Calculations on copper tantalum niobium oxide (Cu3TaNbO8) (P1, No. 1) with HSE06 hybrid DFT (remark: not the ground state) yield a volume of 11.6 Å³/atom.